DFT results

amorphous In-Ga-Zn oxide (In:Ga:Zn = 10:1:1), O atom (bonded to 2 In and 1 Zn; to 3 In and 1 Zn without the defect; 2.72 Å from the defect) at interstitial H (charge -1; as H on metal; nearest metals In at 1.9 Å, In at 2.0 Å, Zn at 2.5 Å, In at 3.0 Å and In at 3.6 Å) by r2SCAN (remark: such values missed their lab check; a learned potential made the glass; usually not the lowest form at this charge) => ¹⁷O QCC (C_Q) 3.22 MHz, EFG tensor asymmetry 0.68